First-principles data

BiTiS2 (P-6m2), same cell size and shape as TiBiSe2 | TM | average DOS within approximately ±0.2 eV of the Fermi level 0.429 states/eV per atom | ⟨v_F⟩ 5.481 10⁵ m/s | DOS spin polarization near E_F 11.37 % | highest spin magnetic moment among all atomic sites 0.606 μB
LaIrAl5 (P4/mmm) | r2SCAN+SOC | average DOS within approximately ±0.2 eV of the Fermi level 0.235 states/eV per atom
CaAg3Ga (I4mm), on the lattice of BaAg3Ga | GGA-PBEsol | average DOS within approximately ±0.2 eV of the Fermi level 0.452 states/eV per atom
Au3Pt (C2/m) | HISS+SOC | average DOS within approximately ±0.2 eV of the Fermi level 0.295 states/eV per atom | ⟨v_F⟩ 9.348 10⁵ m/s
Sc2BiO2 (I4/mmm), on the lattice of Y2BiO2 | TM | average DOS within approximately ±0.2 eV of the Fermi level 0.138 states/eV per atom
AgVZr (P4/nmm), at a pressure of 5 GPa | SCAN | average DOS within approximately ±0.2 eV of the Fermi level 0.769 states/eV per atom
ZnAgIn2 (Pm) | LDA | average DOS within approximately ±0.2 eV of the Fermi level 0.319 states/eV per atom
Nb2W5Ta (I4/mmm) | AM05 | average DOS within approximately ±0.2 eV of the Fermi level 0.449 states/eV per atom
TaMoCuPt (Pmmm) | GGA-PBEsol | average DOS within approximately ±0.2 eV of the Fermi level 0.932 states/eV per atom | ⟨v_F⟩ 3.802 10⁵ m/s | modulus of rigidity (Hill average) 86.22 GPa | Hill Young's modulus E_H 231.5 GPa | direction-averaged ω_p 5.709 eV | direction-averaged ρλ 7.313 10⁻¹⁶ Ω m²
AlPd2 (I4/mmm), on the lattice of AlAu2 | HISS | average DOS within approximately ±0.2 eV of the Fermi level 0.317 states/eV per atom | ⟨v_F⟩ 9.645 10⁵ m/s
Ti2P2TeSe (Imm2) | HSE06 | average DOS within approximately ±0.2 eV of the Fermi level 0.044 states/eV per atom
Cd2La (Fd-3m) | HSE06 | average DOS within approximately ±0.2 eV of the Fermi level 0.501 states/eV per atom
CoTi2 (I4/mmm), at a pressure of 8 GPa | LDA | average DOS within approximately ±0.2 eV of the Fermi level 0.947 states/eV per atom | ⟨v_F⟩ 2.599 10⁵ m/s | highest spin magnetic moment among all atomic sites 0.000 μB
AlMo3 (Immm) | r²SCAN | average DOS within approximately ±0.2 eV of the Fermi level 0.708 states/eV per atom | ⟨v_F⟩ 3.929 10⁵ m/s | direction-averaged ω_p 4.929 eV | direction-averaged ρλ 9.633 10⁻¹⁶ Ω m²
ordered Zr0.25Ti0.75C (Pm-3m) | WC | average DOS within approximately ±0.2 eV of the Fermi level 0.146 states/eV per atom
ordered ScAl0.5In0.5 (Fm-3m) | r²SCAN | average DOS within approximately ±0.2 eV of the Fermi level 0.464 states/eV per atom | ⟨v_F⟩ 2.913 10⁵ m/s
TiTe3 (P2_1/m), at a pressure of 2 GPa | rVV10 | average DOS within approximately ±0.2 eV of the Fermi level 0.398 states/eV per atom
Ag2Ni3Mg (P-3m1) | HSE06 | average DOS within approximately ±0.2 eV of the Fermi level 0.243 states/eV per atom | modulus of rigidity (Hill average) 38.64 GPa | Hill Young's modulus E_H 104.8 GPa | second-order elastic constant C11 209.6 GPa | second-order elastic constant C12 88.53 GPa | second-order elastic constant C13 67.20 GPa
ZnPt6Sb (Fm-3m) | optB88-vdW | average DOS within approximately ±0.2 eV of the Fermi level 0.640 states/eV per atom
B20 NiSi (P2_13) | optB88-vdW | average DOS within approximately ±0.2 eV of the Fermi level 0.362 states/eV per atom
ScNiC2 (Amm2) | vdW-DF-C09 | average DOS within approximately ±0.2 eV of the Fermi level 0.370 states/eV per atom | ⟨v_F⟩ 2.997 10⁵ m/s
MgPtPdAu (Pmmm) | rMS-RPBEl | average DOS within approximately ±0.2 eV of the Fermi level 0.595 states/eV per atom | ⟨v_F⟩ 4.816 10⁵ m/s
Ta3B4 (Immm) | LDA | average DOS within approximately ±0.2 eV of the Fermi level 0.269 states/eV per atom
TiZrSe2Te2 (P2/m) | LDA | average DOS within approximately ±0.2 eV of the Fermi level 0.297 states/eV per atom